## Sr₄BiSbO (I4mm, no. 107)
r²SCAN+rVV10 and r²SCAN results
Fröhlich polaron constant α of conduction electrons: 0.960
polaronic binding energy of a conduction electron: 23 meV
conduction-band polaron mass: 0.29 m_0
hole Fröhlich coupling constant: 1.24
stabilisation energy of the hole polaron: 29 meV
polaron effective mass m_p* (holes): 0.53 m_0